Calculated properties

When a substitutional Mg impurity at the Ga site paired with a substitutional P impurity at the N site in GaN (gallium nitride) (charge 0, spin 1/2, about C3v symmetry, nucleus: Ga with 4 N at 1.93 to 1.98 Å, 4.92 Å from the atom with the most spin, mean of 3 alike) is calculated with HSE (remark: rough, as it's sensitive to the k-mesh; the isotropic part lacks core polarization), the A_iso(⁶⁹Ga) is -5.95 MHz and the ⁶⁹Ga anisotropic hyperfine parameter b (A∥ = a + 2b) is 2.66 MHz.
We ran r²SCAN on HSE06 geometries on a substitutional Ca impurity at the Ga site paired with a substitutional Ge impurity at the Ga site in β-gallium oxide (C2/m) (charge +1, spin 1/2, on the Ga site with 4 O at a mean 1.84 Å and the Ga site with 6 O at a mean 2.00 Å, about C1 symmetry, nucleus: Ga with 6 O at 1.93 to 2.07 Å, 2.07 Å from the atom with the most spin) (remark: the isotropic part lacks core polarization; in a test radical the isotropic part was over 25% off the all-electron value) and found that its A_iso(⁶⁹Ga) is -44.3 MHz and its ⁶⁹Ga anisotropic hyperfine parameter b (A∥ = a + 2b) is -0.59 MHz.